DFT results

Fr3HBr2 (P-3m1) / HSE / m_e* 0.43 m0
Ga2Al3PSb2As2 (C2) / TASK / m_e* 0.21 m0
Zr4O4Te3S (I4mm) / r²SCAN+D3(BJ) / m_e* 1.18 m0
germanium(II) oxide (Pca2_1) / HSEsol / m_e* 0.84 m0
Cr2Ga2Se3S3 (Cm) / r²SCAN+rVV10 / m_e* 0.83 m0
ScIn3Ga4O12 (C2/m) / r²SCAN+D3(BJ) / m_e* 0.26 m0
CsRb3Pd2Se4 (Cm) / GGA-PBEsol / m_e* 0.66 m0
Pb2GeBr6 (P-31m), sheet, 4 layers / HSE / m_e* 0.34 m0
Ba2SrIn2As4 (C2/m) / r²SCAN / m_e* 0.26 m0
Zr2Pd2InBi (I-42d) / GGA-PBEsol (remark: doubtful) / m_e* 0.52 m0
Ca2ZnNSb (P2_1/m) / HSE / m_e* 0.61 m0
Rb2TeBr4I2 (I4/m) / TASK / m_e* 0.70 m0